Simulation summary

Within r2SCAN meta-GGA, an In atom (with a share of the trapped electrons; neighbours O at 2.16, 2.18 and 2.19 Å; nearest metal Ga at 3.07 Å; 2.86 Å from the defect) at interstitial H (charge -1; as a hydroxyl; nearest metals Zn at 2.4 Å, In at 2.7 Å, Zn at 2.8 Å, In at 2.9 Å and In at 2.9 Å) in amorphous InGaZnO$_4$ with a low mass density of 5.24 g cm⁻³ (remark: not checked against measurements; a learned potential made the glass; it may ionize in a larger cell; metals trap two of the electrons, and in HSE06 such forms are almost never as stable as charge +1; without the cell's charged background, about 0.2 eV higher per unit of positive charge; with the core hole its sign may differ) is found to have an In 1s binding energy shift in the initial-state approximation, relative to the In mean in the pristine film of 0.14 eV and a ΔE$_B$(In 1s, initial state) with respect to the same site in the defect-free cell of -0.18 eV.